DFT results

With r2SCAN, we obtain for Sr4Pt3Ga (Pmm2, orthorhombic) a mean Bader charge (Sr) of 1.34 e, a mean Bader charge (Pt) of -1.57 e and a mean Bader charge (Ga) of -0.63 e. Calculations on PtTe2 (R-3m, rhombohedral) with r2SCAN+rVV10 yield a mean Bader charge (Pt) of -0.43 e and a mean Bader charge (Te) of 0.21 e. Calculations on Sr6PdN (C2/m, monoclinic) with r2SCAN+rVV10 yield a mean Bader charge (Sr) of 0.72 e, a mean Bader charge (Pd) of -2.24 e and a mean Bader charge (N) of -2.07 e. With r2SCAN, we obtain for Sr2La3PaN6 (C2/m, monoclinic) a mean Bader charge (Sr) of 1.45 e, a mean Bader charge (La) of 1.79 e, a mean Bader charge (Pa) of 2.46 e and a mean Bader charge (N) of -1.79 e. Calculations on Mo2CoRh5 (Amm2) with r2SCAN yield a mean Bader charge (Mo) of 0.97 e, a mean Bader charge (Co) of 0.16 e and a mean Bader charge (Rh) of -0.42 e. Calculations on ZnCoF5 (C2/c) with r2SCAN+U yield a mean Bader charge (Zn) of 1.57 e, a mean Bader charge (Co) of 2.01 e and a mean Bader charge (F) of -0.72 e. With r2SCAN, we obtain for Sc3Co2Si3 (Cmcm, orthorhombic) a mean Bader charge (Sc) of 1.55 e, a mean Bader charge (Co) of -0.86 e and a mean Bader charge (Si) of -0.98 e. Calculations on CuZn2Ta2O8 (C2/c, monoclinic) with r2SCAN+U yield a mean Bader charge (Cu) of 1.35 e, a mean Bader charge (Zn) of 1.37 e, a mean Bader charge (Ta) of 2.99 e and a mean Bader charge (O) of -1.26 e.